Relaxed structures from a DFT study of one Re atom on free-standing monolayer 1H-MoTe2 with one Mo vacancy

They can include metastable forms and reference structures, such as a clean host or a free molecule. Learned potentials proposed many of the starting structures, and made any amorphous part.

A slab (Mo20ReTe42, net moment 3 μB), relaxed in r2SCAN+rVV10:
63
Lattice="15.928 3.0653 0 -10.6187 12.2614 0 0 0 18" pbc="T T F"
Te 3.19 14.193 6.326
Te 10.399 2.042 6.725
Te 1.533 11.099 6.65
Te -6.907 8.101 6.787
Te 12.423 5.097 6.946
Te -1.743 5.206 6.895
Te 8.812 5.159 6.931
Te -3.489 8.164 6.918
Te -1.894 11.225 6.872
Te 3.487 2.031 7.022
Te 6.976 2.079 6.969
Te -0.009 2.185 6.998
Te 5.27 5.147 7.029
Te 1.796 5.185 7.007
Te 0.019 8.169 6.99
Te 10.653 8.165 6.962
Te -8.773 11.241 6.964
Te -5.321 11.233 6.953
Te 3.613 8.295 7.107
Te 7.011 8.267 7.126
Te 5.288 11.364 7.141
Mo 3.041 12.353 8.367
Mo 12.219 2.786 8.482
Mo -0.079 12.287 8.579
Mo 8.83 3.087 8.699
Mo -1.755 3.252 8.717
Mo -3.486 6.149 8.747
Mo 10.602 6.103 8.727
Mo -5.253 9.159 8.722
Mo -1.776 9.234 8.727
Mo 7.44 12.196 8.688
Mo -3.559 12.269 8.738
Mo 5.251 3.08 8.806
Mo 1.778 3.159 8.811
Mo 7.085 6.116 8.798
Mo -0.016 6.153 8.796
Mo 3.533 6.218 8.839
Mo 1.761 9.336 8.764
Mo 8.923 9.251 8.765
Mo -7.082 12.189 8.771
Te 4.339 14.885 8.826
Mo 5.287 9.38 8.988
Re 5.253 12.349 9.675
Te 12.457 4.901 10.343
Te 7.079 2.057 10.535
Te 10.685 8.134 10.534
Te -3.494 8.186 10.543
Te -0.011 8.256 10.544
Te -5.281 11.195 10.547
Te -1.751 11.286 10.495
Te 1.757 11.463 10.48
Te 0.006 14.256 10.467
Te 3.481 1.989 10.578
Te -0.036 2.097 10.55
Te -1.772 5.15 10.617
Te 5.3 5.125 10.609
Te 8.887 5.081 10.557
Te 1.755 5.168 10.625
Te -6.944 8.138 10.614
Te 7.163 8.182 10.573
Te 3.431 8.267 10.644
Te -8.786 11.03 10.721
Te 5.266 10.836 11.674

A slab (Mo20ReTe42, net moment 3 μB), relaxed in r2SCAN+rVV10:
63
Lattice="15.928 3.0653 0 -10.6187 12.2614 0 0 0 18" pbc="T T F"
Te 3.401 14.251 6.975
Te 10.581 2.069 7.213
Te 1.725 5.186 7.247
Te 12.354 5.172 7.23
Te -5.253 11.17 7.242
Te 1.759 11.231 7.176
Te 5.366 11.215 7.245
Te 6.981 2.025 7.293
Te 5.238 5.044 7.322
Te 8.799 5.079 7.289
Te -1.753 5.163 7.295
Te -6.999 8.127 7.276
Te 7.085 8.14 7.286
Te -3.52 8.17 7.289
Te -0.004 8.21 7.294
Te 3.534 8.171 7.297
Te 10.632 8.161 7.296
Te -1.772 11.262 7.278
Te -8.928 11.139 7.449
Te 3.321 1.923 7.505
Te -0.15 1.968 7.455
Mo 12.377 3.134 8.949
Mo 3.538 12.255 8.924
Mo 0.051 12.288 9.014
Mo 5.234 3.012 9.135
Mo 8.789 3.02 9.065
Mo -1.907 3.179 9.125
Mo 3.487 6.122 9.104
Mo 7.028 6.106 9.087
Mo 10.592 6.099 9.069
Mo -3.52 6.154 9.095
Mo 0.019 6.185 9.119
Mo -5.264 9.182 9.113
Mo -1.771 9.223 9.082
Mo 5.321 9.193 9.067
Mo 8.867 9.169 9.087
Mo 1.773 9.253 9.068
Mo 7.19 12.092 9.124
Mo -3.56 12.253 9.091
Mo 1.6 3.356 9.181
Mo -6.879 11.985 9.177
Re 1.302 0.739 9.314
Te 4.009 14.595 10.284
Te 10.689 2.071 10.794
Te -1.705 11.292 10.843
Te 5.266 11.269 10.828
Te 1.834 11.35 10.827
Te 3.381 1.955 10.882
Te 7.045 2.024 10.9
Te 5.262 5.081 10.896
Te 8.814 5.069 10.858
Te 12.341 5.062 10.87
Te -1.783 5.195 10.933
Te -6.984 8.08 10.941
Te 10.632 8.129 10.87
Te -3.495 8.171 10.903
Te 3.539 8.213 10.864
Te 7.069 8.157 10.873
Te 0.015 8.262 10.886
Te -0.124 2.254 11.02
Te 1.755 5.273 11.021
Te -8.673 11.021 11.025
Te -5.151 11.157 11.009

A slab (Mo20ReTe42, net moment 3 μB), relaxed in r2SCAN+rVV10:
63
Lattice="15.928 3.0653 0 -10.6187 12.2614 0 0 0 18" pbc="T T F"
Te 0 2.038 7.243
Te 7.079 2.044 7.207
Te 10.615 2.044 7.201
Te 3.549 2.05 7.195
Te -1.774 5.114 7.199
Te 1.77 5.115 7.201
Te 5.308 5.112 7.206
Te 8.846 5.109 7.207
Te 12.377 5.117 7.195
Te -7.077 8.171 7.2
Te -3.543 8.178 7.208
Te -0.004 8.172 7.207
Te 3.536 8.174 7.206
Te 7.08 8.173 7.208
Te 10.618 8.176 7.205
Te -8.863 11.243 7.249
Te -5.308 11.241 7.199
Te -1.769 11.241 7.208
Te 1.764 11.234 7.198
Te 5.306 11.225 7.193
Te 3.548 14.309 7.247
Re -0.004 0.009 9
Mo -1.798 3.081 9
Mo 1.799 3.081 9
Mo 5.308 3.068 9
Mo 8.85 3.062 9
Mo 12.361 3.087 9
Mo -3.538 6.132 9
Mo -0.004 6.125 9
Mo 3.535 6.133 9
Mo 7.077 6.13 9
Mo 10.617 6.132 9
Mo -5.318 9.203 9
Mo -1.771 9.197 9
Mo 1.763 9.199 9
Mo 5.307 9.195 9
Mo 8.852 9.2 9
Mo 3.538 12.223 9
Mo 7.073 12.221 9
Mo -7.054 12.281 9
Mo -3.544 12.257 9
Mo 0.006 12.264 9
Te 0 2.038 10.757
Te 7.079 2.044 10.793
Te 10.615 2.044 10.799
Te 3.549 2.05 10.805
Te -1.774 5.114 10.801
Te 1.77 5.115 10.799
Te 5.308 5.112 10.794
Te 8.846 5.109 10.793
Te 12.377 5.117 10.805
Te -7.077 8.171 10.8
Te -3.543 8.178 10.792
Te -0.004 8.172 10.794
Te 3.536 8.174 10.794
Te 7.08 8.173 10.792
Te 10.618 8.176 10.795
Te -8.863 11.243 10.751
Te -5.308 11.241 10.801
Te -1.769 11.241 10.792
Te 1.764 11.234 10.802
Te 5.306 11.225 10.807
Te 3.548 14.308 10.753

A slab (Mo20ReTe42, net moment 3 μB), relaxed in r2SCAN+rVV10:
63
Lattice="15.928 3.0653 0 -10.6187 12.2614 0 0 0 18" pbc="T T F"
Te -0.024 2.39 6.663
Te 1.85 5.474 6.974
Te -1.815 5.216 7.244
Te 3.27 14.13 7.29
Te -0.142 14.238 7.294
Te 3.618 2.005 7.432
Te 5.346 5.084 7.43
Te 8.84 5.102 7.449
Te 12.414 5.095 7.374
Te -3.596 8.192 7.438
Te -0.038 8.229 7.35
Te 10.588 8.183 7.403
Te 1.717 11.187 7.359
Te 7.065 2.015 7.452
Te -7.108 8.21 7.537
Te 3.597 8.212 7.493
Te 7.1 8.198 7.477
Te -5.336 11.237 7.493
Te -1.808 11.214 7.452
Te 5.368 11.281 7.48
Te -8.821 11.33 7.656
Mo 1.592 3.339 8.592
Te -0.442 0.724 9.032
Mo -1.535 3.189 8.968
Mo 0.022 6.091 9.031
Mo 12.153 2.956 9.116
Mo 8.861 3.014 9.216
Mo 3.493 6.012 9.153
Mo -3.536 6.098 9.178
Mo 7.067 6.14 9.249
Mo 10.646 6.15 9.183
Mo -1.782 9.146 9.218
Mo 1.706 9.195 9.194
Mo 3.468 12.14 9.189
Mo 0.003 12.266 9.2
Mo 5.347 3.082 9.266
Mo -5.304 9.203 9.297
Mo 5.373 9.246 9.284
Mo 8.883 9.181 9.281
Mo -3.545 12.237 9.272
Mo 7.069 12.335 9.342
Mo -6.936 12.306 9.408
Re 1.381 2.035 10.436
Te 12.593 5.104 10.807
Te 1.647 4.83 10.884
Te -1.678 5.041 10.891
Te 3.503 8.101 10.942
Te 3.453 14.261 10.867
Te 7.14 2.038 11.047
Te 5.274 5.123 11.028
Te 8.901 5.098 10.993
Te -3.513 8.101 11.029
Te 0.002 8.053 10.951
Te 10.682 8.125 11.03
Te -1.733 11.192 11.009
Te 1.724 11.187 11.029
Te -7.076 8.176 11.091
Te 7.102 8.168 11.075
Te -5.202 11.18 11.15
Te 5.264 11.284 11.073
Te -0.032 14.27 11.063
Te -8.809 11.453 11.164
Te 3.847 1.979 11.337
